Simulation summary

Pm-3m KMgF3(100) on Fm-3m NaCl(100) was studied in r2SCAN+rVV10, where its work of separation equals 0.765 J/m², its shortest distance across equals 2.50 Å and its interface dipole equals -0.388 eV.
amorphous Al0.6Zr0.4O1.03N0.44 on 4H-SiC was studied in r2SCAN with hybrid band edges (remark: a learned potential made the glass; this method failed a lab check: barrier for electrons), where its electron barrier equals 0.378 eV.
Within r2SCAN, ordered In0.75Ga0.25N(210) surface [Pmn21, orthorhombic] is found to have an ionization potential of 5.33 eV.
sodium chloride (100) covered by dimolybdenum boride (001) was studied in r2SCAN+rVV10 (remark: this method failed a lab check: work of separation), where its work of separation equals 0.457 J/m².
boron oxide (10-11) covered by rubidium calcium fluoride (100), lattice match 2 was studied in r2SCAN+rVV10, where its work of separation equals 0.646 J/m², its shortest distance across equals 1.45 Å and its interface dipole equals -2.17 eV.
AlTi2Si2 [Pmmn, orthorhombic] was studied in r2SCAN, where its volume equals 14.9 Å³/atom.
the GaAsSb (Sb content 75%)/aluminum arsenide interface on a (001) In0.3Ga0.7As substrate was studied in HSE06 + spin-orbit coupling, where its electron barrier from the first layer into the second equals -0.185 eV, its hole barrier from the first layer into the second equals 1.32 eV, its calculated first layer's gap equals 0.671 eV and its calculated second layer's gap equals 1.81 eV.
MnB [Cmcm, orthorhombic] was studied in r2SCAN, where its shear modulus equals 197 GPa and its Young's modulus equals 469 GPa.
TaHf3N [Pm-3m, cubic] was studied in r2SCAN, where its volume equals 17.5 Å³/atom.
Within r2SCAN+rVV10, aluminum arsenide (110) covered by barium hexafluorotitanate (11-20) is found to have a work of separation of 0.407 J/m², a shortest distance across of 1.71 Å and an interface dipole of -0.964 eV.
ZnSiTeO6 [P312] was studied in r2SCAN, where its formation energy equals -1.78 eV/atom.
Within r2SCAN+rVV10, hexagonal gallium nitride (11-20) covered by beryllium selenide (110) is found to have a work of separation of 0.849 J/m², a shortest distance across of 1.59 Å and an interface dipole of 1.05 eV.
barium stannate (110) covered by CaNb2O4(100), lattice match 2 was studied in r2SCAN+rVV10, where its work of separation equals 1.91 J/m², its shortest distance across equals 1.79 Å and its interface dipole equals -0.182 eV.
Pm-3m RbCaF3(110) on P42/nmc ZrO2(100) was studied in r2SCAN+rVV10, where its work of separation equals 1.58 J/m², its shortest distance across equals 2.09 Å and its interface dipole equals -0.268 eV.
magnesium oxide (100) covered by Y3Ge4(001) was studied in r2SCAN+rVV10 (remark: this method failed a lab check: work of separation), where its work of separation equals 0.658 J/m².
P63/mmc Ti(0001) on P3121 BaZnO2(0001) was studied in r2SCAN+rVV10 (remark: this method failed a lab check: work of separation), where its work of separation equals 3.69 J/m².
Within r2SCAN with HSE06 band edges, a lanthanum disilicide contact on SiGe(100) is found to have an electron barrier of 0.955 eV and a hole barrier of 0.0796 eV.
a zirconium(0001) coating on yttrium fluoride (111) (β-YF3 type) was studied in r2SCAN+rVV10 with HSE06 band edges, where its electron barrier equals 2.92 eV.
Within r2SCAN, TaHf2N [R-3m, rhombohedral] is found to have a bulk modulus of 193 GPa.
Within r2SCAN+rVV10, a bilayer with MoSSe on top of molybdenum diselenide is found to have a binding energy of 17.4 meV/Å², a spacing of 3.54 Å and an interface dipole of -0.00633 eV.
AlPt on amorphous Al2O3 was studied in r2SCAN (remark: a learned potential made the glass), where its work function of the parted electrode equals 4.43 eV and its unrelaxed work of separation equals 1.78 J/m².
Within r2SCAN+rVV10 with HSE06 band edges, hexagonal boron nitride (0001) grown on Ca2ZnN2(001), lattice match 2 is found to have a valence offset (film less substrate) of -4.01 eV and a conduction offset (film less substrate) of -0.0944 eV.
Within r2SCAN, In2Ni3La [P6/mmm, hexagonal] is found to have a mass that the first step takes up as Al of 1.7 %.
Within r2SCAN, Nb2HfS3 [P-62m, hexagonal] (remark: the crystal is unstable) is found to have an energy given off on taking up solid Al of 2.10 eV per Al atom.